Computed values

gas-phase reaction SnH3Me → SnH2 + CH4 by transition-state theory on PBE0-D3(BJ) (remark: not checked against measurements) → log10 k_uni (s⁻¹) in the high-pressure limit at 200 °C -10.9, log10 k_uni (s⁻¹) in the high-pressure limit at 300 °C -6.6, log10 k_uni (s⁻¹) in the high-pressure limit at 400 °C -3.5
the gas-phase reaction SbH2(vinyl) → SbH3 + C2H2 by transition-state theory on ωB97M-V//PBE0-D3(BJ) (remark: not checked against measurements) → log10 k_uni (s⁻¹) in the high-pressure limit at 200 °C -21.6, log10 k_uni (s⁻¹) in the high-pressure limit at 300 °C -15.3, log10 k_uni (s⁻¹) in the high-pressure limit at 400 °C -10.9
gas-phase reaction SbH2(iBu) → SbH3 + Me2C=CH2 by transition-state theory on ωB97M-V//PBE0-D3(BJ) (remark: not checked against measurements) → log10 k_uni (s⁻¹) in the high-pressure limit at 200 °C -14.6, log10 k_uni (s⁻¹) in the high-pressure limit at 300 °C -9.7, log10 k_uni (s⁻¹) in the high-pressure limit at 400 °C -6.2
the gas-phase reaction InH2(NEt2) → InH3 + EtN=CHMe by transition-state theory on PBE0-D3(BJ) (remark: not checked against measurements) → log10 k_uni (s⁻¹) in the high-pressure limit at 200 °C -0.7, log10 k_uni (s⁻¹) in the high-pressure limit at 300 °C 1.7, log10 k_uni (s⁻¹) in the high-pressure limit at 400 °C 3.4
the gas-phase reaction Ag(OEt) → Ag(OH) + C2H4 by transition-state theory on PBE0-D3(BJ)//ωB97M-V (remark: not checked against measurements) → log10 k_uni (s⁻¹) in the high-pressure limit at 200 °C -7.6, log10 k_uni (s⁻¹) in the high-pressure limit at 300 °C -4.0, log10 k_uni (s⁻¹) in the high-pressure limit at 400 °C -1.4
gas-phase reaction InCl2(NHEt) → InCl2(NH2) + C2H4 by transition-state theory on PBE0-D3(BJ)//ωB97M-V (remark: not checked against measurements) → log10 k_uni (s⁻¹) in the high-pressure limit at 200 °C -15.0, log10 k_uni (s⁻¹) in the high-pressure limit at 300 °C -10.0, log10 k_uni (s⁻¹) in the high-pressure limit at 400 °C -6.5
gas-phase reaction ReO3Et → ReO3H + C2H4 by transition-state theory on ωB97M(2)//PBE0-D3(BJ) (remark: not checked against measurements) → log10 k_uni (s⁻¹) in the high-pressure limit at 200 °C -15.5, log10 k_uni (s⁻¹) in the high-pressure limit at 300 °C -10.6, log10 k_uni (s⁻¹) in the high-pressure limit at 400 °C -7.1
gas-phase reaction BMe2(OMe) → BHMe2 + HCHO by transition-state theory on ωB97M(2)//PBE0-D3(BJ) (remark: not checked against measurements) → log10 k_uni (s⁻¹) in the high-pressure limit at 200 °C -14.7, log10 k_uni (s⁻¹) in the high-pressure limit at 300 °C -9.8, log10 k_uni (s⁻¹) in the high-pressure limit at 400 °C -6.3
gas-phase reaction As(nPr)3 → AsH(nPr)2 + propene by transition-state theory on CCSD(T)//PBE0-D3(BJ) (remark: not checked against measurements) → log10 k_uni (s⁻¹) in the high-pressure limit at 200 °C -15.6, log10 k_uni (s⁻¹) in the high-pressure limit at 300 °C -10.4, log10 k_uni (s⁻¹) in the high-pressure limit at 400 °C -6.7
gas-phase reaction SiH2Br2 → SiHBr + HBr by transition-state theory on CCSD(T)//ωB97M-V (remark: not checked against measurements) → log10 k_uni (s⁻¹) in the high-pressure limit at 200 °C -16.0, log10 k_uni (s⁻¹) in the high-pressure limit at 300 °C -10.7, log10 k_uni (s⁻¹) in the high-pressure limit at 400 °C -7.0
gas-phase reaction HfCp(NMe2)3 → HfCpH(NMe2)2 + MeN=CH2 by transition-state theory on r2SCAN-D4//PBE0-D3(BJ) (remark: not checked against measurements) → log10 k_uni (s⁻¹) in the high-pressure limit at 200 °C -9.0, log10 k_uni (s⁻¹) in the high-pressure limit at 300 °C -5.2, log10 k_uni (s⁻¹) in the high-pressure limit at 400 °C -2.6
gas-phase reaction Zr(NHEt)(NMe2)3 → Zr(NH2)(NMe2)3 + C2H4 by transition-state theory on ωB97M(2)//PBE0-D3(BJ) (remark: not checked against measurements) → log10 k_uni (s⁻¹) in the high-pressure limit at 200 °C -17.2, log10 k_uni (s⁻¹) in the high-pressure limit at 300 °C -11.8, log10 k_uni (s⁻¹) in the high-pressure limit at 400 °C -8.1
gas-phase reaction HfCl3(OiPr) → HfCl3(OH) + propene by transition-state theory on r2SCAN-D4//PBE0-D3(BJ) (remark: not checked against measurements) → log10 k_uni (s⁻¹) in the high-pressure limit at 200 °C -10.6, log10 k_uni (s⁻¹) in the high-pressure limit at 300 °C -6.4, log10 k_uni (s⁻¹) in the high-pressure limit at 400 °C -3.4
the gas-phase reaction Ti(NMe2)3(NiPr2) → TiH(NMe2)3 + iPrN=CMe2 by transition-state theory on ωB97M(2)//PBE0-D3(BJ) (remark: not checked against measurements) → log10 k_uni (s⁻¹) in the high-pressure limit at 200 °C -6.8, log10 k_uni (s⁻¹) in the high-pressure limit at 300 °C -3.3, log10 k_uni (s⁻¹) in the high-pressure limit at 400 °C -0.9
gas-phase reaction Si(iPr)F3 → SiHF3 + propene by transition-state theory on ωB97M-V//PBE0-D3(BJ) (remark: not checked against measurements) → log10 k_uni (s⁻¹) in the high-pressure limit at 200 °C -25.5, log10 k_uni (s⁻¹) in the high-pressure limit at 300 °C -18.7, log10 k_uni (s⁻¹) in the high-pressure limit at 400 °C -14.0
the gas-phase reaction Ta(O)Et3 → Ta(O)HEt2 + C2H4 by transition-state theory on r2SCAN-D4//ωB97M-V (remark: not checked against measurements; the saddle lies below the separated products) → log10 k_uni (s⁻¹) in the high-pressure limit at 200 °C -2.4, log10 k_uni (s⁻¹) in the high-pressure limit at 300 °C 0.0, log10 k_uni (s⁻¹) in the high-pressure limit at 400 °C 1.8
gas-phase reaction SiF3(OiPr) → SiHF3 + Me2CO by transition-state theory on ωB97M-V//PBE0-D3(BJ) (remark: not checked against measurements) → log10 k_uni (s⁻¹) in the high-pressure limit at 200 °C -18.8, log10 k_uni (s⁻¹) in the high-pressure limit at 300 °C -13.2, log10 k_uni (s⁻¹) in the high-pressure limit at 400 °C -9.3
gas-phase reaction La(NEt2)3 → LaH(NEt2)2 + EtN=CHMe by transition-state theory on CCSD(T)//PBE0-D3(BJ) (remark: not checked against measurements; the saddle lies below the separated products) → log10 k_uni (s⁻¹) in the high-pressure limit at 200 °C 0.9, log10 k_uni (s⁻¹) in the high-pressure limit at 300 °C 4.4, log10 k_uni (s⁻¹) in the high-pressure limit at 400 °C 6.3
gas-phase reaction Al(OiPr)3 → AlH(OiPr)2 + Me2CO by transition-state theory on CCSD(T)//PBE0-D3(BJ) (remark: not checked against measurements; the saddle lies below the separated products) → log10 k_uni (s⁻¹) in the high-pressure limit at 200 °C -2.8, log10 k_uni (s⁻¹) in the high-pressure limit at 300 °C 0.3, log10 k_uni (s⁻¹) in the high-pressure limit at 400 °C 2.5
gas-phase reaction InH2(OSiMe3) → InH + SiMe3(OH) by transition-state theory on ωB97M(2)//PBE0-D3(BJ) (remark: not checked against measurements) → log10 k_uni (s⁻¹) in the high-pressure limit at 200 °C -7.5, log10 k_uni (s⁻¹) in the high-pressure limit at 300 °C -3.8, log10 k_uni (s⁻¹) in the high-pressure limit at 400 °C -1.2
the gas-phase reaction HfCl3(NiPr2) → HfCl3(NHiPr) + propene by transition-state theory on PBE0-D3(BJ) (remark: not checked against measurements) → log10 k_uni (s⁻¹) in the high-pressure limit at 200 °C -16.2, log10 k_uni (s⁻¹) in the high-pressure limit at 300 °C -10.9, log10 k_uni (s⁻¹) in the high-pressure limit at 400 °C -7.1
gas-phase reaction Sn(tBu)(NMe2)3 → SnH(NMe2)3 + Me2C=CH2 by transition-state theory on ωB97M(2)//PBE0-D3(BJ) (remark: not checked against measurements) → log10 k_uni (s⁻¹) in the high-pressure limit at 200 °C -21.1, log10 k_uni (s⁻¹) in the high-pressure limit at 300 °C -15.1, log10 k_uni (s⁻¹) in the high-pressure limit at 400 °C -10.8
gas-phase reaction Al(vinyl)Cl2 → AlHCl2 + C2H2 by transition-state theory on ωB97M(2)//PBE0-D3(BJ) (remark: not checked against measurements) → log10 k_uni (s⁻¹) in the high-pressure limit at 200 °C -10.7, log10 k_uni (s⁻¹) in the high-pressure limit at 300 °C -6.5, log10 k_uni (s⁻¹) in the high-pressure limit at 400 °C -3.5
gas-phase reaction Mo(O)HF2 → MoOF + HF by transition-state theory on ωB97M-V (remark: not checked against measurements; the saddle lies below the separated products; the products need a change of spin) → log10 k_uni (s⁻¹) in the high-pressure limit at 200 °C -11.2, log10 k_uni (s⁻¹) in the high-pressure limit at 300 °C -6.8, log10 k_uni (s⁻¹) in the high-pressure limit at 400 °C -3.8
gas-phase reaction Ge(OiPr)4 → GeH(OiPr)3 + Me2CO by transition-state theory on r2SCAN-D4//PBE0-D3(BJ) (remark: not checked against measurements) → log10 k_uni (s⁻¹) in the high-pressure limit at 200 °C -11.3, log10 k_uni (s⁻¹) in the high-pressure limit at 300 °C -7.0, log10 k_uni (s⁻¹) in the high-pressure limit at 400 °C -3.9
gas-phase reaction TeH(tBu) → TeH2 + Me2C=CH2 by transition-state theory on ωB97M-V//PBE0-D3(BJ) (remark: not checked against measurements; spin-contaminated) → log10 k_uni (s⁻¹) in the high-pressure limit at 200 °C -8.0, log10 k_uni (s⁻¹) in the high-pressure limit at 300 °C -4.1, log10 k_uni (s⁻¹) in the high-pressure limit at 400 °C -1.3
gas-phase reaction TeH(NHMe) → Te + MeNH2 by transition-state theory on CCSD(T)//PBE0-D3(BJ) (remark: not checked against measurements; the products need a change of spin) → log10 k_uni (s⁻¹) in the high-pressure limit at 200 °C -2.9, log10 k_uni (s⁻¹) in the high-pressure limit at 300 °C -0.1, log10 k_uni (s⁻¹) in the high-pressure limit at 400 °C 1.9
gas-phase reaction AlCl2(OtBu) → AlCl2(OH) + Me2C=CH2 by transition-state theory on PBE0-D3(BJ) (remark: not checked against measurements) → log10 k_uni (s⁻¹) in the high-pressure limit at 200 °C -11.4, log10 k_uni (s⁻¹) in the high-pressure limit at 300 °C -7.0, log10 k_uni (s⁻¹) in the high-pressure limit at 400 °C -3.8
the gas-phase reaction Ti(MeCp)(NMe2)3 → Ti(MeCp)H(NMe2)2 + MeN=CH2 by transition-state theory on ωB97M(2)//PBE0-D3(BJ) (remark: not checked against measurements) → log10 k_uni (s⁻¹) in the high-pressure limit at 200 °C -11.6, log10 k_uni (s⁻¹) in the high-pressure limit at 300 °C -7.4, log10 k_uni (s⁻¹) in the high-pressure limit at 400 °C -4.4
gas-phase reaction V(NEtMe)4 → V(NHMe)(NEtMe)3 + C2H4 by transition-state theory on ωB97M-V//PBE0-D3(BJ) (remark: not checked against measurements) → log10 k_uni (s⁻¹) in the high-pressure limit at 200 °C -17.3, log10 k_uni (s⁻¹) in the high-pressure limit at 300 °C -12.0, log10 k_uni (s⁻¹) in the high-pressure limit at 400 °C -8.2
gas-phase reaction Ag(NEtMe) → Ag(NHMe) + C2H4 by transition-state theory on PBE0-D3(BJ) (remark: not checked against measurements) → log10 k_uni (s⁻¹) in the high-pressure limit at 200 °C -8.6, log10 k_uni (s⁻¹) in the high-pressure limit at 300 °C -4.8, log10 k_uni (s⁻¹) in the high-pressure limit at 400 °C -2.1
gas-phase reaction Nb(OiPr)5 → Nb(OH)(OiPr)4 + propene by transition-state theory on ωB97M(2)//PBE0-D3(BJ) (remark: not checked against measurements) → log10 k_uni (s⁻¹) in the high-pressure limit at 200 °C -11.8, log10 k_uni (s⁻¹) in the high-pressure limit at 300 °C -7.4, log10 k_uni (s⁻¹) in the high-pressure limit at 400 °C -4.3